C$_{2}$Sr$_{5}$Te in P2/c was studied in r2SCAN, where its calculated band gap E$_{g}$ equals 0.00 eV.

Sc9Ti13N26 in C2/m was studied in r2SCAN, where its calculated band gap E$_{g}$ equals 0.00 eV.

Fe$_{3}$H$_{20}$Mg$_{5}$ in I$\bar{4}$ was studied in PBEsol, where its calculated band gap E$_{g}$ equals 1.80 eV.

Within r2SCAN, Ag$_{3}$O$_{4}$V in Pnma (non-spin-polarized) is found to have a calculated band gap E$_{g}$ of 1.39 eV.

Ru$_{16}$Si$_{15}$Ta in Pmmm was studied in r2SCAN, where its calculated band gap E$_{g}$ equals 0.00 eV.

Pd2S in Immm was studied in r²SCAN+rVV10, where its calculated band gap E$_{g}$ equals 0.00 eV.

Within HSE06, BaCuGaP$_{2}$ in Cmc2$_{1}$ is found to have a calculated band gap E$_{g}$ of 0.41 eV.

Within r²SCAN+rVV10, Cd$_{4}$Hg$_{3}$I$_{2}$Te$_{6}$ in Cm is found to have a calculated band gap E$_{g}$ of 1.00 eV.

Within HSE06, BeMoN$_{4}$WZn in R3m is found to have a calculated band gap E$_{g}$ of 1.01 eV.

Al$_{5}$Os$_{8}$Re$_{2}$Ta$_{5}$ in I4/mmm was studied in r2SCAN, where its calculated band gap E$_{g}$ equals 0.00 eV.

Within HSE06, antifluorite Li$_{2}$S in Fm$\bar{3}$m is found to have a calculated band gap E$_{g}$ of 4.34 eV.

Mg$_{2}$Mo$_{3}$O$_{8}$ in P6$_{3}$mc was studied in HSE06, where its calculated band gap E$_{g}$ equals 3.04 eV.